{"compound": "Ru(10-11) with H at the transition state for inward diffusion", "system": "θ_H = 1.5 atoms/nm², between the lowest surface minimum and the lowest subsurface minimum at depth ≤ 2.15 Å", "method": "rev-vdW-DF2", "Δr_max (host atoms) [angstrom]": 0.27, "energy cost of distorting the host lattice [eV]": 0.47}
{"compound": "interstitial oxygen just below the aluminum-terminated (100) surface of RuAl", "system": "O adlayer at 5.6 at./nm² (4 at./cell), most weakly held atom buried at its energetically preferred site 2.15–4.3 Å down, rest of the layer still on the surface", "method": "rev-vdW-DF2", "maximum host-atom displacement induced by all O atoms in the cell [angstrom]": 0.30, "total host strain energy E_strain from all O atoms in the cell [eV]": 2.43}
{"compound": "saddle-point geometry for Cl migrating into the Si-terminated tetragonal WSi2(112) surface", "system": "1.2 chlorine atoms per square nanometre, between its most stable site on the surface and its most stable site 2.15 to 4.3 Å down", "method": "rev-vdW-DF2", "remark": "the saddle leads to a state with a displaced host atom", "Δr_max (host atoms) [angstrom]": 1.54, "energy cost of distorting the host lattice [eV]": 6.26}
{"compound": "P at a subsurface interstitial site of Pd(111)", "system": "1.7 phosphorus atoms per nm², in the most stable of the sites lying 2.15 to 4.3 Å under the surface", "method": "rev-vdW-DF2", "Δr_max (host atoms) [angstrom]": 0.37, "energy cost of distorting the host lattice [eV]": 1.49}
{"compound": "the transition state for diffusion of O into the Al-terminated θ-CuAl2(001) surface", "system": "the most weakly bound atom of an adsorbed layer of 5.5 O atoms/nm² (4 per cell), with the others left on the surface, between its most stable site up to 2.15 Å deep and that 2.15 to 5 Å deep", "method": "rev-vdW-DF2", "maximum host-atom displacement induced by all O atoms in the cell [angstrom]": 0.77, "total host strain energy E_strain from all O atoms in the cell [eV]": 1.42}
{"compound": "interstitial carbon under the surface of ferromagnetic nickel(111)", "system": "2.1 carbon atoms per nm², in the most stable of the sites lying 2.15 to 4.3 Å under the surface", "method": "rev-vdW-DF2", "Δr_max (host atoms) [angstrom]": 0.14, "energy cost of distorting the host lattice [eV]": 0.41}